Simulation summary

Calculations on tetragonal NaAgIn2Te4 (100) (space group I-42m) (12.8 Å thick film) with HSE06 hybrid DFT yield an E_vac − E_CBM of 4.19 eV.

Calculations on the point defect Cl_{S} (site 3 of 4) in triclinic TaReS4 (space group P-1) (sublattice concentration 1/24) with MGGAC yield a mean density of states in a window of roughly ±0.4 eV centred on E_F of 0.226 states/eV per atom.

With rev-vdW-DF2, we obtain for a (110) surface slab of Sr2Ir (around 8 angstroms thick, outermost iridium swapped out for platinum) a work function Φ of 2.97 eV.

Calculations on the (10-10) surface of Nb2RuAl3 (space group P63/mmc) (13.4 Å film) with r²SCAN+SOC yield a work function Φ of 4.08 eV.

With HSE06 hybrid DFT, we obtain for a neutral S vacancy (next to 5 Sn and 1 Sr) in SrSnS2 (space group Pmn21) (32-atom cell) a calculated largest E_g near the Fermi energy of 0.510 eV and a calculated gap between the highest occupied and lowest unoccupied levels of 0.510 eV.

With HSE06 hybrid DFT, we obtain for a (100) surface slab of Nb4SiBi2 (thickness t ≈ 10 Å (ordered-cell indices), Ti substitution at the outermost Nb sites) a work function Φ of 4.34 eV.

With r²SCAN+D3(BJ)-ATM, we obtain for a neutral P interstitial in In7P6Sb (space group R3m) (42-atom cell, from the pure elements) (remark: doubtful: it includes the strain energy of another functional's geometry) an E_form of 2.40 eV.

Calculations on the point defect V_{Rh}^{0} in a sheet of RhTeCl (36-atom supercell) with DFT (PBEsol) yield a net spin magnetic moment per cell of 1 μB and a highest spin moment of any atom of 0.147 μB.

Calculations on the point defect V_{Os}^{0} in cubic Ba2OsH6 (space group Fm-3m) (36-atom supercell) with DFT-LDA yield a net spin magnetic moment per cell of 2 μB and a highest spin moment of any atom of 0.457 μB.

With r²SCAN+rVV10, we obtain for tetragonal SrRuP (space group P4/nmm) a mean density of states in a window of roughly ±0.4 eV centred on E_F of 0.500 states/eV per atom.

With HSE06 hybrid DFT, we obtain for a neutral Si interstitial in LaYAuSi3 (space group Fmmm) (24-atom cell, from the pure elements) (remark: doubtful: it includes the strain energy of another functional's geometry) an E_form of 2.53 eV.

With HSE06 hybrid DFT, we obtain for P substituting for B in MgRh2PtB (space group P4/mmm) (1 in 8) a ΔE_sub of 0.22 eV.

With DFT-LDA, we obtain for tetragonal CaMg2Cu4 (100) (space group I4/mcm) (7.7 Å thick film) (remark: doubtful: it includes the strain energy of another functional's geometry) a surface energy of 1.35 J/m².

Calculations on the point defect Cl_{O} (4-fold site) in triclinic Na4MoN2O2 (space group P-1) (sublattice concentration 1/8) with r²SCAN+D3(BJ)-ATM (remark: doubtful: it includes the strain energy of another functional's geometry) yield a ΔE_sub of 2.54 eV.

With HSE06 hybrid DFT, we obtain for the point defect La_{i}^{0} in triclinic BaLa8Ir4 (space group P-1) (26-atom supercell) a mean density of states in a window of roughly ±0.4 eV centred on E_F of 0.789 states/eV per atom.

Calculations on a neutral Au vacancy in Cs4AuBr3 (space group Cmmm) (32-atom cell, from the pure elements) with DFT (PBEsol) yield an E_form of 0.44 eV.

With DFT (PBEsol), we obtain for the point defect V_{Al}^{0} (6-fold site) in hexagonal Sr5Al5Sn (space group P-6m2) (44 atoms per supercell, pure elements as reference) an E_form of 1.64 eV.

Calculations on the (100) surface of BaCa (space group P4/nmm) (9.3 Å film) with r2SCAN meta-GGA yield a surface energy of 0.41 J/m².

Calculations on the point defect C_{O} (site 4 of 4) in monoclinic LaTaO4 (sublattice concentration 1/16) with HSE06 hybrid DFT yield a ΔE_sub of 8.51 eV.

With HSEsol, we obtain for the point defect V_{Cl}^{0} (next to 1 Cd and 2 Mg) in a sheet of MgCd2Cl6 (27-atom supercell) a calculated largest E_g near the Fermi energy of 3.047 eV, a calculated gap between the highest occupied and lowest unoccupied levels of 1.407 eV, a net spin magnetic moment per cell of 1 μB and a highest spin moment of any atom of 0.291 μB.

With DFT-LDA, we obtain for D024 TiPt3 (space group P63/mmc) a mean density of states in a window of roughly ±0.4 eV centred on E_F of 0.566 states/eV per atom.

With r2SCAN meta-GGA, we obtain for the point defect Cl_{I}^{0} in trigonal NaCuClI (space group P3m1) (36 atoms per supercell, pure elements as reference) (remark: doubtful: it includes the strain energy of another functional's geometry) an E_form of -0.45 eV.

Calculations on the point defect Ga_{Au} in tetragonal Ba2LaAu (space group P4mm) (sublattice concentration 1/8) with r2SCAN meta-GGA yield a ΔE_sub of 0.57 eV.

Calculations on tetragonal Ca4BiTe2Br (100) (space group I4/mmm) (6.3 Å thick film) with HISS+SOC yield an ionization energy of 4.45 eV.

Calculations on tetragonal AgIn2AsSe2 (100) (space group I-4m2) (10.7 Å thick film) with r2SCAN meta-GGA yield a work function Φ of 4.69 eV.

With r²SCAN+rVV10, we obtain for α-YC2 (001) (9.2 Å thick film) a surface energy of 1.36 J/m².

With DFT (PBEsol), we obtain for trigonal TaSi2C3 (11-20) (space group P3m1) (4.2 Å thick film) (remark: doubtful) a mean density of states in a window of roughly ±0.2 eV centred on E_F of 0.450 states/eV per atom.

With vdW-DF-C09, we obtain for the point defect N_{O} (5-fold site) in cubic Ca6TiO8 (space group Fm-3m) (12.5% N doping) a net spin magnetic moment per cell of 1 μB.

With r2SCAN meta-GGA, we obtain for orthorhombic Cd2Hg2S2SeTe (space group Amm2) an excess enthalpy over a mechanical mixture of Amm2 Cd4S2SeTe and Amm2 Hg4S2SeTe of 4.057 meV atom⁻¹.

With r²SCAN+D3(BJ)-ATM, we obtain for tetragonal V5Mo4 (110) (space group I4/mmm) (19.3 Å thick film) a work function Φ of 4.75 eV.

Calculations on the (110) surface of Cs2LuAgF6 (space group Fm-3m) (6.4 Å film) with WC yield an E_vac − E_CBM of 2.98 eV.

With SCAN0, we obtain for orthorhombic Mg2InAsN4 (space group Pmn21) a calculated bandgap of 3.96 eV.